Calculations on the Mössbauer hyperfine parameters of 119Sn in Ca<sub>2</sub>Au<sub>6</sub>Sn (P-3m1) with r²SCAN yield an isomeric shift of Sn referred to CaSnO<sub>3</sub> or SnO<sub>2</sub> of 1.79 mm/s, a tin quadrupole splitting Δ of -0.12 mm/s, an EFG tensor eigenvalue V<sub>zz</sub> for Sn of 1.45 ×10²¹ V/m² and a (V<sub>xx</sub> − V<sub>yy</sub>)/V<sub>zz</sub> at the Sn site of 0.00.
Calculations on TiIr<sub>5</sub>Ga<sub>4</sub> (P4/mmm) with r²SCAN yield an EFG tensor eigenvalue V<sub>zz</sub> for Ti of 1.94 ×10²¹ V/m², a (V<sub>xx</sub> − V<sub>yy</sub>)/V<sub>zz</sub> at the Ti site of 0.00, a modulus of the titanium nuclear quadrupole coupling e²Qq/h of 11.6 MHz and a highest NQR transition frequency for Ti of 2.48 MHz.
With HSE, we obtain for Li<sub>2</sub>BaAsH (Cmcm) a theoretical min. direct gap of 1.73 eV and a theoretical band gap with SOC of 1.69 eV.
With r²SCAN, we obtain for Ag3Zn2 (Fdd2) an EFG tensor eigenvalue V<sub>zz</sub> for Zn of 1.30 ×10²¹ V/m², a (V<sub>xx</sub> − V<sub>yy</sub>)/V<sub>zz</sub> at the Zn site of 0.67, a modulus of the zinc nuclear quadrupole coupling e²Qq/h of 3.83 MHz and a highest NQR transition frequency for Zn of 1.07 MHz.
Calculations on the Mössbauer hyperfine parameters of 119Sn in CaSn<sub>3</sub>S<sub>4</sub> (Cmmm) with r²SCAN yield a mean isomer shift δ with respect to CaSnO<sub>3</sub> or SnO<sub>2</sub> of 3.93 mm/s.
With r²SCAN, we obtain for Cr<sub>3</sub>N (C222<sub>1</sub>) a plasma frequency of 2.51 eV, a Fermi velocity v<sub>F</sub> (rms) of 2.61 ×10⁵ m/s, a ρλ of 22.2 ×10⁻¹⁶ Ω m², a plasma frequency along the direction where it is lowest of 1.19 eV, a highest plasma frequency ω<sub>p</sub> in any direction of 2.97 eV and a best-axis ρλ of 15.8 ×10⁻¹⁶ Ω m².
With r²SCAN+rVV10, we obtain for TlYS2 (R-3m) a hole effective mass in the ab plane of 0.60 m_e and a hole mass parallel to the c-axis of 0.20 m_e.
Calculations on Cm<sub>2</sub>SCl<sub>4</sub> (C2/c) with r²SCAN yield an abs(m<sub>s</sub>) on Cm (SOC) of 6.55 μB.
With r²SCAN, we obtain for LuZrGe<sub>4</sub> (Amm2) an absorptive part of the interband relative permittivity at 0.5 eV of 58, an absorptive part of the interband relative permittivity at 0.75 eV of 36, an absorptive part of the interband relative permittivity at 1 eV of 35, an absorptive part of the interband relative permittivity at 1.25 eV of 35, an absorptive part of the interband relative permittivity at 1.5 eV of 31 and an absorptive part of the interband relative permittivity at 2 eV of 21.
Calculations on TiV<sub>2</sub>Ru (F-43m) with r²SCAN + spin-orbit coupling yield an orbital contribution to the Ti magnetic moment with spins oriented along the a axis of -0.004 μB and an orbital contribution to the Ru magnetic moment with spins oriented along the a axis of 0.004 μB.
With r²SCAN, we obtain for SrLaRh<sub>4</sub> (F-43m) a modulus of rigidity of 44.3 GPa, a Young's modulus E of 120 GPa, a ν of 0.35, a mass density of 9.38 g/cm3, a bulk modulus B of 132 GPa and a universal anisotropy index A^U of 0.20.
Calculations on Nd2Te3 (Pnma) with r²SCAN+rVV10 yield a hole mass parallel to the c-axis of 0.38 m_e, a m<sub>h</sub>* (∥ a) of 0.56 m_e and a hole effective mass along the b axis of 1.6 m_e.
Calculations on Ca<sub>2</sub>SnVO<sub>6</sub> (P2<sub>1</sub>/c) with r²SCAN+U yield an EFG tensor eigenvalue V<sub>zz</sub> for V of 6.57 ×10²¹ V/m², a (V<sub>xx</sub> − V<sub>yy</sub>)/V<sub>zz</sub> at the V site of 0.16, a modulus of the vanadium nuclear quadrupole coupling e²Qq/h of 8.26 MHz and a highest NQR transition frequency for V of 1.77 MHz.
Calculations on SrAgAu<sub>2</sub>Al (I-4m2) with r²SCAN yield an EFG tensor eigenvalue V<sub>zz</sub> for Sr of 3.72 ×10²¹ V/m², a (V<sub>xx</sub> − V<sub>yy</sub>)/V<sub>zz</sub> at the Sr site of 0.00, a modulus of the strontium nuclear quadrupole coupling e²Qq/h of 27.5 MHz, a highest NQR transition frequency for Sr of 4.58 MHz, an EFG tensor eigenvalue V<sub>zz</sub> for Ag of 2.06 ×10²¹ V/m² and a (V<sub>xx</sub> − V<sub>yy</sub>)/V<sub>zz</sub> at the Ag site of 0.00.
Calculations on GdCu<sub>2</sub>Ge<sub>2</sub> (I4/mmm) with r²SCAN yield an E<sub>f</sub> of -0.54 eV atom⁻¹.
With r²SCAN+U+rVV10, we obtain for Na<sub>2</sub>LiVBr<sub>6</sub> (R3) an E<sub>f</sub> of -1.45 eV atom⁻¹.